Simulation summary

r2SCAN meta-GGA run on triclinic Ta₂Ni₉Ir [#2] finished: bulk resistivity times mean free path along the axis where the product is largest = 16.2 ×10⁻¹⁶ Ω m²
r2SCAN meta-GGA run on orthorhombic CsSc(SeO₃)₂ [#62] finished: 5p orbital population per Cs atom (occupied states) = 6.0, band center ε_5p − E_VBM of occupied Cs states = -6.08 eV, 3d orbital population per Sc atom (occupied states) = 1.2, band center ε_3d − E_VBM of occupied Sc states = -2.93 eV, 4p orbital population per Se atom (occupied states) = 2.1, band center ε_4p − E_VBM of occupied Se states = -4.54 eV
r2SCAN+rVV10 run on BaAl2Te4 [P4/nbm] finished: elastic constant C11 = 40.4 GPa, elastic constant C12 = 16.4 GPa, elastic constant C13 = 15.9 GPa, elastic constant C33 = 65.9 GPa, elastic constant C44 = 16.9 GPa, elastic constant C66 = 14.4 GPa
r2SCAN+rVV10 shifted to the HSE06 gap run on monoclinic CsRbSiS₃ [#12] finished: refractive index n along [010] at λ = 589 nm = 1.89, refractive index for 589 nm light polarised at an angle of 26° to the a-axis = 1.98, refractive index at 63° from [001] at a wavelength of 589 nm = 1.99
r2SCAN meta-GGA run on hexagonal YNi₃Al₂ [#191] finished: ħω_p = 5.37 eV, rms band velocity at the Fermi level = 6.07 ×10⁵ m/s, ρλ = 11.0 ×10⁻¹⁶ Ω m², ħω_p,min = 3.53 eV, ωp,max = 7.85 eV, resistivity–mean free path product along the best axis = 5.73 ×10⁻¹⁶ Ω m²
r2SCAN meta-GGA run on tetragonal Ta₂Nb₅Ga [#139] finished: Bader partial charge averaged over Ta sites = -0.09 e, Bader partial charge averaged over Nb sites = 0.20 e, Bader partial charge averaged over Ga sites = -0.81 e
r2SCAN meta-GGA run on Pr3Rh4Sn13-type Yb₃Co₄Ge₁₃ finished: Bader partial charge averaged over Yb sites = 1.41 e, Bader partial charge averaged over Co sites = -0.42 e, Bader partial charge averaged over Ge sites = -0.20 e
r2SCAN+rVV10 run on monoclinic Ag₃ReBr₂Cl₆ [#12] finished: magnetic moment = 0.2 Bohr magnetons per atom